First-principles data

- Cs2RbK6P3 in P-3m1: LAK average volume per atom 32.5 Å³ per atom
- TiW in Fd-3m, #227: BEEF-vdW E_form -0.02 eV atom⁻¹